Calculated properties

Within PET-MAD-S 1.6+D3(BJ) (machine-learned potential), the (110) surface of tetragonal LaVO4 (I41/amd) (10.5 Å film) is found to have a surface energy of 0.9 J/m2.

Within PBEsol, the (100) surface of InGa₂As₃ (indium gallium arsenide) (#44) (8.2 Å thick film) is found to have a surface energy of 0.6 J/m2.